Calculated properties

Compound; Symmetry; Method; Remark; net magnetization [μB per atom]
CaNd2Os3Si9; Fmm2; r2SCAN; 4f moments left out; 0.00
Fe3(BO3)2; Pnnm; HSE06; -; 0.00
GeHg2O4; Fddd; r2SCAN; -; 0.00
B2BeGeN4; I-4; r2SCAN; -; 0.00
Hf3Ga2B4; P-3m1; revTPSS; -; 0.00
MnO24P5Sn4; P1; r²SCAN+rVV10; -; 0.00
AuBr18Cs6Pb5; P-1; r²SCAN+rVV10; the magnetic order is undecided; 0.00
MnHf2Te2; I4/mmm; r2SCAN; -; 0.00
Lu8Hf6O23; P1; r2SCAN; -; 0.00
monoclinic Ga2O3; -; HSE06; -; 0.00
Ag3AsS3; P2_13; r2SCAN; -; 0.00
SrCu2SnSe4; Ama2; HSEsol; -; 0.00
GeSTl; P-3m1; vdW-DF3-opt2; -; 0.00
Cu2O12Ti5; P2_1/c; r²SCAN+U+rVV10; -; 0.00
BaNiO3; Pnma; r²SCAN+U; -; 0.00
Ga3Mg3NaTe8; P-4; r2SCAN; -; 0.00
Gd3O(CO3)3(OH); R32; HSE06; the magnetic order is undecided; 0.00
Re3Co; R-3m; r2SCAN; -; 0.14
Ta5CN4; R-3m; r2SCAN; -; 0.00
O12TiV4; P2_13; r2SCAN; -; 0.00
Ca3In3S16Sc8; R-3m; r2SCAN; -; 0.00
NbSe3; P2_1/m; r²SCAN+rVV10; -; 0.00
Ca7F48Ge7Pb2; P1; r2SCAN; -; 0.00
GdPS23Sc23Te12; Pm; r²SCAN+rVV10; -; 0.00